{"formula": "Cd3ZnO4", "sg": "Pmn21", "case": "(110) surface, ending in ZnO over CdO, from the bulk band edges", "xc": "HSE06", "electron affinity χ [eV]": 5.46}
{"formula": "orthorhombic cesium tetrathiotungstate", "sg": "Pnma, #62", "case": "(001) slab, Cs termination above 2 S, from the bulk band edges", "xc": "HSE06", "electron affinity χ [eV]": 2.54}
{"formula": "anti-K2NiF4-type Ca₄OP₂", "case": "(101) slab, a half-occupied layer of CaO termination above Ca, from the bulk band edges", "xc": "HSE06", "electron affinity χ [eV]": 0.95}
{"formula": "monoclinic Cl₄O₂PuRb₂", "sg": "C2/m, #12", "case": "(110) slab, Cl termination above Rb, from the bulk band edges", "xc": "HSE06", "electron affinity χ [eV]": 4.48}
{"formula": "triclinic scandium thiophosphate", "sg": "P1̄, #2", "case": "(011) slab, S termination above S, P and Sc, from the bulk band edges", "xc": "HSE06", "electron affinity χ [eV]": 4.47}
{"formula": "filled skutterudite P₁₂Ru₄Th", "case": "(211) slab, P termination above ThRu (out of ThRu₂) and P, from the bulk band edges", "xc": "HSE06", "electron affinity χ [eV]": 3.84}
{"formula": "triclinic Hf₃O₁₂Y₄", "sg": "P1̄, #2", "case": "(011̄) slab, 2 O termination above O, from the bulk band edges", "xc": "HSE06", "electron affinity χ [eV]": 1.41}
{"formula": "tetragonal AgFSSr", "sg": "P4/nmm, #129", "case": "(102) slab, AgF termination above S, from the bulk band edges", "xc": "r2SCAN", "electron affinity χ [eV]": 2.98}
{"formula": "AgCuAl2O4", "sg": "P-6m2", "case": "(10-10) surface, ending in AgO2 over 2 Al, from the bulk band edges", "xc": "r2SCAN", "electron affinity χ [eV]": 3.58}
{"formula": "BaSrSeS", "sg": "R3m", "case": "(10-11) surface, ending in half a plane of Se over Ba, from the bulk band edges", "xc": "r2SCAN+rVV10", "electron affinity χ [eV]": 2.61}
{"formula": "Ba2InSbO6", "sg": "Fm-3m", "case": "(110) surface, ending in 2 O over Ba2InSbO2, from the bulk band edges", "xc": "r2SCAN", "electron affinity χ [eV]": 4.74}
{"formula": "stannite copper cadmium tin sulfide", "sg": "I4̄2m, #121", "case": "(110) slab, CdSnS₂ termination above Cu₂S₂, from the bulk band edges", "xc": "HSE06", "electron affinity χ [eV]": 4.46}